Computed values

Calculations on Si2Cl6 adsorbed on a full inhibitor layer of (dimethylamino)trimethylsilane (bound by SiMe3(NMe2) + H* → SiC3H9* + C2H7N; 2.8 per nm²) on amorphous SiO2 with 4.1 OH per nm² (1.45 nm² cell, gas at 10 Pa) with transition-state theory on rev-vdW-DF2//r2SCAN+rVV10 (remark: not checked against measurements; one patch of a glass that a learned potential made; the slab has a lower form; with estimated vibrations) yield a log10 of the equilibrium fractional coverage by the intact molecule at 400 °C, ignoring reactions of -10.4.